When ThZn2 in P6/mmm, #191 is calculated with PET-OMat-S (machine-learned potential) (remark: without LO-TO splitting), the highest Γ-point phonon frequency is 183 cm^-1.